crystal & space group & functional & calculated smallest direct gap [eV] \\
\hline
MgSr$_2$BN$_3$ & P4/mmm & HSE & 1.658 \\